{"compound": "Ni(O2)2(SO4)2", "space_group": "P-1", "method": "HSE06", "calculated bandgap energy [eV]": 0.81}